## lattice diffusion of Cd in fcc Cu
RPBE results
remark: the same calculation in r2SCAN missed its lab check
Qd, including any defect formation: 1.49 eV